Computed values

non-crystalline InGaZnO<sub>4</sub>, O atom (bonded to 2 In and 1 Ga; 2.86 Å from the defect) at an O vacancy (charge 0; the missing O was bonded to 2 Ga and 1 Zn; nearest metals Ga at 1.1 Å, Zn at 2.1 Å, Ga at 2.8 Å, Ga at 3.0 Å and Ga at 3.2 Å) | HSE06 on r2SCAN geometries (remark: such values missed their lab check; a learned potential made the glass) | oxygen-17 quadrupolar coupling C_Q 5.48 MHz